{"formula": "amorphous SiO2 with 4.1 OH per nm²", "case": "reaction O-H* + SiMe3Cl → O-SiMe3* + HCl (SiMe3Cl = chlorotrimethylsilane), 1.45 nm² cell", "xc": "optB88-vdW//r²SCAN+rVV10", "remark": "r2SCAN+rVV10 missed its lab check on barriers; one patch of a glass that a learned potential made; the slab has a lower form", "barrier height measured from the adsorbed state [eV]": 1.54, "TS energy relative to separated reactants [eV]": 0.47}
{"formula": "OH/H-terminated Si(100)-(2×1), one of each per dimer, with all OH groups on the same side of the dimer row", "case": "reaction O-H* + O-SiH2Cl* → (O)2SiH2* + HCl (later ligand exchange; following O-H* + SiH2Cl2 → O-SiH2Cl* + HCl; the grafted Si is bonded to one O of the surface), A = 1.18 nm² per surface cell", "xc": "rev-vdW-DF2//r²SCAN+rVV10", "remark": "r2SCAN+rVV10 missed its lab check on barriers", "E_act [eV]": 1.06, "reverse barrier height with respect to the products in their adsorbed state [eV]": 0.82}
{"formula": "Si(001)-(2×1):H with rebonded SB steps", "case": "reaction H* + H* → H2(g) (recombinative desorption) at two neighbouring rebonded atoms at a step's foot (Ge-H and Ge-H), A = 4.73 nm² per surface cell", "xc": "HSE06-D3(BJ)//r²SCAN+rVV10", "remark": "r2SCAN+rVV10 missed its lab check on barriers", "E_act [eV]": 1.68, "reverse barrier height with respect to the products in their adsorbed state [eV]": 0.02, "overall energy barrier including desorption (largest rise from any state to a later one) [eV]": 1.74}